DFT results

formula	space group	case	functional	remark	result
monoclinic Hf<sub>2</sub>PtSe<sub>3</sub>Te<sub>3</sub>	Cm	+1.6% strain applied along the [100] axis	HSE12	-	theoretical band gap 0.95 eV
monoclinic CoNiCu<sub>4</sub>Al<sub>4</sub>	Cm	+1% strain applied along the [001] axis	PBEsol	-	density of states within about 0.2 eV of the Fermi level 0.533 states/eV per atom; energy relative to the unstrained cell 0.495 meV/atom; uniaxial stress, positive in tension 1.346 GPa
orthorhombic W<sub>4</sub>IrPt<sub>3</sub>	Fmm2	-	PET-OMat-S (machine-learned potential)	without LO-TO splitting	highest zone-center phonon 194 cm-1
tetragonal Ta<sub>5</sub>WCo<sub>4</sub>	P4/mmm	-	EAM (force field)	-	elastic constant C44 86.56 GPa; Poisson's ratio (Hill average) 0.380; longitudinal speed of sound in a polycrystal 3.961 km/s; transverse speed of sound in a polycrystal 1.745 km/s; elastic Debye temperature 239.0 K
rhombohedral BaNi<sub>3</sub>	R-3m	-1.5% equibiaxial strain in (0001)	TM	-	density of states within about 0.2 eV of the Fermi level 0.861 states/eV per atom; mean Fermi velocity 2.953 10⁵ m/s
Rb2HgF6	Fm-3m	-	PET-MAD-S 1.6 (machine-learned potential)	without LO-TO splitting	highest zone-center phonon 463 cm-1
monoclinic ordered Cu<sub>2</sub>CdSn<sub>0.5</sub>Si<sub>0.5</sub>SSe<sub>3</sub>	Cm	+1% strain applied along the [001] axis	PBEsol	-	volume 22.2 Å³/atom
B6NP5	Pmm2	-1.5% biaxial strain in the (001) plane	PBEsol	-	theoretical band gap 0.78 eV